DFT results

Q: What does AM05 give for Li₆La₂C₂SeS in Cm (remark: doubtful: it includes the strain energy of another functional's geometry)?
A: The mixing energy relative to Li₃LaCS and Li₃LaCSe in the P3m1 structure is 2.762 meV/atom.